Calculated properties

TaNbP2 in No. 25; HSE06; mean atomic volume: 16 Å^3/atom
HfNi6Al in P-6m2; MACE-MPA-0 (machine-learned potential); mean atomic volume: 12 Å^3/atom
Mg3ZnSi2O8 in No. 8; rigid-ion Morse (force field) (remark: without LO-TO splitting); maximum zone-center phonon frequency (no LO-TO splitting): 881 cm-1
InGaN2 in No. 156; PET-OMAD-S (machine-learned potential); directionally averaged lattice thermal conductivity κL at 300 K: 72.53 W/(m K); lattice contribution to the thermal conductivity normal to the c axis at 300 K: 76.30 W/(m K); lattice thermal conductivity parallel to c (300 K): 64.98 W/(m K); average lattice thermal conductivity of the isotopically pure crystal at 300 K: 75.68 W/(m K)
Be2Zn3CdS4Te2 in No. 1; PBEsol; εs: 10
Al4NPAs2 in No. 38; r2SCAN; mean atomic volume: 19 Å^3/atom
BaSeCl in No. 71; PBEsol; me*: 0.33 mₑ
VFeCoGa in F-43m, -1.6% biaxial strain in the (001) plane; SevenNet-0 (machine-learned potential); wavenumber of the lowest-lying optical phonon at the Brillouin zone centre (negative if imaginary): 44.93 cm-1